Simulation summary

| Compound | Symmetry | System | Theory | Remark | Result | experiment |
|---|---|---|---|---|---|---|
| LiInAsCl | R3m | - | HSE06@PBE | - | calculated smallest direct gap 1.606 eV | - |
| Y2PCl3 | P4/mmm | Si substituting for P, 1 in 4 | DFT-PBEsol | - | lattice constant a 5.511 Å; lattice constant c 5.214 Å; mean distance from the doped site to its 4 nearest neighbours 2.866 Å; change in volume per atom 1.127 % | - |
| LaPt₅ | P6/mmm | neutral interstitial Pt, 36-atom supercell | DFT-r2SCAN | - | density of states within about 0.4 eV of the Fermi level 0.630 states/eV per atom | - |
| rock-salt RbCl(001) surface | Fm3̄m | 6.5 Å thick film | DFT-HSE06 | - | calculated smallest direct gap 5.925 eV | bulk RbCl (NaCl type, Fm-3m): band gap = 8.2 eV |
| InZnSiN3 | Cc | - | DFT-PBE | - | hole mass (harmonic mean over directions) 0.817 m_e | - |
| ordered CdS₀.₅Se₀.₅ | R3m | neutral Se vacancy, 28 atoms per supercell, pure elements as reference | DFT-PBEsol | doubtful: it includes the strain energy of another functional's geometry | formation energy 2.87 eV | - |
| ilmenite-type ZnTiO₃(0001) surface | R3̄ | 9.4 Å thick film | TPSS | - | ionization energy 6.36 eV | - |
| ordered Si₁.₅Ge₀.₅C(100) surface | Imm2 | 7.8 Å thick film | DFT-PBE | - | electron affinity 5.05 eV | - |
| ordered Mg₀.₂Zn₀.₈O | Cm | neutral O vacancy (site 1 of 5), 30-atom supercell | DFT-r2SCAN | - | mean outward shift of the defect site's first shell of neighbours -0.210 Å; largest shift of a host atom 0.227 Å | - |
| AgPdAl₂ | Fm3̄m | neutral Al vacancy, 32-atom supercell | DFT-PBE | - | density of states within about 0.4 eV of the Fermi level 0.254 states/eV per atom | - |
| HfTa₂C₃ | P3̄m1 | - | TPSS | - | density of states within about 0.4 eV of the Fermi level 0.281 states/eV per atom | - |
| CuPt-ordered Ga2PAs | R3m | neutral Ga vacancy (next to 1 As and 3 P), 28-atom cell | DFT-PBEsol | - | mean outward shift of the defect site's first shell of neighbours -0.205 Å; largest shift of a host atom 0.356 Å | - |